Computed values

1. the transition state of the gas-phase oxygen transfer WCp2 + N2O → WOCp2 + N2, singlet path: ωB97X-D3(BJ) (remark: spin-contaminated) breaking N–O bond length 1.19 Å, order of the breaking nitrogen-oxygen bond from Mayer analysis 1.54, length of the forming W–O bond 2.76 Å, MBO(W···O) for the bond being formed 0.09